Calculated properties

Calculations on Fr₄IBr₃ (space group Cmmm, orthorhombic) with r²SCAN+rVV10 yield an energy above the convex hull of 61 meV per atom, a ρ of 4.98 g/cc and a ΔEf with SOC of -1.866 eV atom⁻¹. With r²SCAN, we obtain for Sc3MnAl3Si2 (space group P-62m) an E_f of -0.6 eV atom⁻¹. Calculations on InY₅ (space group Cmmm, orthorhombic) with r²SCAN yield a magnetization M of 0.0 μ_B/atom. Calculations on D03 WTa₃ with r²SCAN yield a shear modulus of 73.6 GPa, a Young's modulus of 200 GPa, a Poisson ratio (ν) of 0.36, a ρ of 17.4 g/cc, a bulk modulus −V(∂P/∂V) of 230 GPa and a universal anisotropy of 0.00.